Simulation summary

compound, symmetry, method, remark, result
MoNiB₂, No. 62, r2SCAN, -, B_0 277 GPa
Dy₂MgTiO₆, No. 14, HSE06, 4f levels left out, calculated E_gap 4.99 eV
La₄Ru, No. 141, r2SCAN, -, ΔH_f -0.24 eV atom⁻¹
Hg2Mo2TeO9, P21/c, r2SCAN+rVV10, -, ΔH_f -1.54 eV atom⁻¹